PBE+D3 gives the (100) surface plane of Cu<sub>3</sub>Al<sub>4</sub> (No. 12) (13.1 Å thick layer) a DOS within ~0.2 eV of E<sub>F</sub> of 0.333 states/eV per atom. DFT-LDA predicts that the (11-20) surface plane of ordered PbSe<sub>0.5</sub>Te<sub>0.5</sub> (No. 166) (4.4 Å thick layer) has a surface energy σ of 0.4 J/m². DFT (PBE) gives a film, in (001) orientation, of Fe (roughly 10 angstroms thick) a work function of 3.9 eV. DFT (PBEsol) gives the (11-20) surface plane of Ge<sub>2</sub>SbAuTe<sub>5</sub> (No. 156) (4.3 Å thick layer) a theoretical band gap of 0.3 eV. DFT (PBEsol) predicts that a neutral arsenic vacancy (site 5 of 6) in YSc<sub>3</sub>AlInAs<sub>6</sub> (No. 25) (24-atom host supercell) has an average outward breathing displacement of the defect's nearest neighbours of 0.052 angstrom and a largest displacement of a host atom of 0.323 angstrom. RPBE gives the (100) surface plane of PdNiGe (No. 129) (9.1 Å thick layer) a work function of 4.3 eV. BLYP predicts that a 2D sheet of Ge<sub>4</sub>H has a conduction band minimum below the vacuum level of 3.7 eV. optB88-vdW predicts that the (100) surface plane of Sr<sub>2</sub>TiSnO<sub>6</sub> (No. 127) (5.7 Å thick layer) has an IP of 5.4 eV.